Calculations on rhombohedral Sc3Ti5N8 (R-3m) with r2SCAN meta-GGA yield a shear modulus of 195 GPa and a Young's modulus of 469 GPa.

With r2SCAN meta-GGA, we obtain for ScCoIn2 (Fm-3m) a shear modulus of 24 GPa and a Young's modulus of 65 GPa.

Calculations on AuSb2Xe2F12 (P-1) with r2SCAN+rVV10 yield a shear modulus of 9 GPa and a Young's modulus of 23 GPa.

Calculations on cubic ScPd2Ge (Fm-3m) with r2SCAN meta-GGA yield a shear modulus of 12.5 GPa and a Young's modulus of 36.6 GPa.

Calculations on triclinic CsFePO5 (P-1) with r2SCAN+U yield a shear modulus of 14 GPa and a Young's modulus of 37 GPa.

With DFT (PBEsol), we obtain for trigonal Cr2Cd2C (P-3m1) a shear modulus of 77 GPa and a Young's modulus of 195 GPa.

With r2SCAN meta-GGA, we obtain for orthorhombic Ca3CrO4 (Pmmm) a shear modulus of 79 GPa and a Young's modulus of 194 GPa.

With r2SCAN+U, we obtain for tetragonal Mn8Al4B8PoO24S (P-42m) a shear modulus of 56 GPa and a Young's modulus of 147 GPa.

With r2SCAN meta-GGA, we obtain for hexagonal Zr6MnTe2 (P-62m) a shear modulus of 53 GPa and a Young's modulus of 136 GPa.

With r2SCAN+U, we obtain for poitevinite (CuSO4·H2O) a shear modulus of 22 GPa and a Young's modulus of 57 GPa.

Calculations on orthorhombic Li2MgAs2 (Cmc21) with r2SCAN+rVV10 yield a shear modulus of 20 GPa and a Young's modulus of 53 GPa.

With r2SCAN+rVV10, we obtain for SrY2Te4 (Cmcm) a shear modulus of 22 GPa and a Young's modulus of 56 GPa.

Calculations on cubic Ba2ZnTeO6 (Fm-3m) with r2SCAN+rVV10 yield a shear modulus of 65 GPa and a Young's modulus of 169 GPa.

Calculations on cubic Sc3Co8Ni12P6 (Fm-3m) with r2SCAN meta-GGA yield a shear modulus of 83 GPa and a Young's modulus of 219 GPa.

Calculations on orthorhombic KFe2Sb2 (Cmmm) with r2SCAN meta-GGA yield a shear modulus of 14 GPa and a Young's modulus of 35 GPa.

Calculations on monoclinic Cu2GaS3 (Cc) with r2SCAN meta-GGA yield a shear modulus of 32 GPa and a Young's modulus of 85 GPa.

With r2SCAN meta-GGA, we obtain for tetragonal MgBe8C3N2 (I-4m2) a shear modulus of 170 GPa and a Young's modulus of 393 GPa.

Calculations on tetragonal Be8SiC5 (I-4m2) with r2SCAN meta-GGA yield a shear modulus of 235 GPa and a Young's modulus of 512 GPa.

With r2SCAN meta-GGA, we obtain for orthorhombic LiSc2O3 (Cmmm) a shear modulus of 119 GPa and a Young's modulus of 291 GPa.

With r2SCAN meta-GGA, we obtain for orthorhombic CoSe2 (Pbca) a shear modulus of 54 GPa and a Young's modulus of 137 GPa.

Calculations on orthorhombic MnV4O5 (Cmcm) with r2SCAN+U yield a shear modulus of 91 GPa and a Young's modulus of 234 GPa.

Calculations on tetragonal CsBaBi (P4/nmm) with r2SCAN+rVV10 yield a shear modulus of 5 GPa and a Young's modulus of 13.2 GPa.

Calculations on trigonal Be6Al2O9 (P-31m) with r2SCAN meta-GGA yield a shear modulus of 154 GPa and a Young's modulus of 372 GPa.

Calculations on cubic InTi2S4 (Fd-3m) with r2SCAN meta-GGA yield a shear modulus of 30 GPa and a Young's modulus of 81 GPa.

With r2SCAN+rVV10, we obtain for trigonal ZnInSbTe (P3m1) a shear modulus of 19 GPa and a Young's modulus of 50 GPa.

Calculations on cubic WMo3 (Fm-3m) with r2SCAN meta-GGA yield a shear modulus of 136 GPa and a Young's modulus of 352 GPa.

Calculations on orthorhombic CoAlB3O7(OH) (Fmm2) with r2SCAN meta-GGA yield a shear modulus of 176 GPa and a Young's modulus of 429 GPa.

Calculations on Fe2Pd6B (Fm-3m) with r2SCAN meta-GGA yield a shear modulus of 57 GPa and a Young's modulus of 155 GPa.

With r2SCAN+U, we obtain for monoclinic Mo8O21 (C2) a shear modulus of 39 GPa and a Young's modulus of 93 GPa.

With r2SCAN+rVV10, we obtain for monoclinic SiO2 (C2) a shear modulus of 23 GPa and a Young's modulus of 48 GPa. In experiments on SiO2 (amorphous, fused quartz), the Young's modulus is 70 GPa. In experiments on SiO2 (amorphous, vitreous), the shear modulus is 31 GPa (298 K).

With DFT (PBEsol), we obtain for L12 Pd3Pb a shear modulus of 55 GPa and a Young's modulus of 147 GPa.

Calculations on Rb2CrSe2 (Immm) with r2SCAN+rVV10 yield a shear modulus of 16 GPa and a Young's modulus of 41 GPa.